DFT results

| compound | space group | functional | calculated bandgap [eV] |
|---|---|---|---|
| NaInSe$_2$ (sodium indium selenide) | R$\bar{3}$m | hybrid DFT (HSE06) | 1.89 |